## MgInNpCl6 [P-31c]
r²SCAN+U results
dNN(Mg–Cl): 2.52 Å
dNN(Np–Cl): 2.76 Å
dNN(In–Cl): 3.20 Å

## Ni3GaSn5 [C2/m]
r2SCAN results
dNN(Ni–Ga): 2.41 Å
dNN(Ni–Sn): 2.46 Å

## Rb2CdThO4 [P2/m]
r2SCAN results
dNN(Th–O): 2.31 Å
dNN(Cd–O): 2.40 Å
dNN(Rb–O): 2.82 Å

## TlTiV4S8 [C2/m]
r2SCAN results
dNN(V–S): 2.28 Å
dNN(Ti–S): 2.43 Å
dNN(Tl–S): 3.31 Å

## CsTlIn2I8 [R-3]
r²SCAN+rVV10 results
dNN(In–I): 2.72 Å
dNN(Tl–I): 3.46 Å
dNN(Cs–I): 4.09 Å

## SrV(PO4)2 [P-1]
r²SCAN+U results
dNN(P–O): 1.49 Å
dNN(V–O): 1.82 Å
dNN(Sr–O): 2.41 Å

## KHg2F7 [Cmmm]
r2SCAN results
dNN(Hg–F): 2.13 Å
dNN(K–F): 2.98 Å

## MgHf2Zn2 [P4/mbm]
r2SCAN results
minimum Zn–Zn interatomic distance: 2.57 Å
dNN(Hf–Zn): 2.72 Å
dNN(Mg–Zn): 2.87 Å

## Rb2K5Au5O2 [Immm]
r2SCAN results
dNN(Au–O): 2.01 Å
dNN(K–O): 2.53 Å
dNN(Rb–O): 2.79 Å
dNN(K–Au): 3.29 Å

## LuNbOs2 [P4/mmm]
r2SCAN results
dNN(Nb–Os): 2.73 Å
dNN(Lu–Os): 2.90 Å

## SrPt5Ga2 [Immm]
r2SCAN results
dNN(Pt–Ga): 2.45 Å
dNN(Sr–Ga): 3.22 Å

## Mg5AgIn2Ga2 [P4/mbm]
r2SCAN results
dNN(Mg–Ga): 2.75 Å
dNN(In–Ga): 2.81 Å
dNN(Mg–Ag): 2.83 Å

## Ba2MgIn2P4 [C2/m]
r²SCAN+rVV10 results
dNN(In–P): 2.50 Å
dNN(Mg–P): 2.73 Å
dNN(Ba–P): 3.31 Å

## Ni2FeAl [I4/mmm]
r2SCAN results
dNN(Ni–Al): 2.48 Å
dNN(Ni–Fe): 2.48 Å

## CrI2Br [C2/m]
r²SCAN+U+rVV10 results
dNN(Cr–Br): 2.53 Å
dNN(Cr–I): 2.72 Å

## ScAuIn [P-62c]
r2SCAN results
dNN(Au–In): 2.78 Å
dNN(Sc–Au): 2.91 Å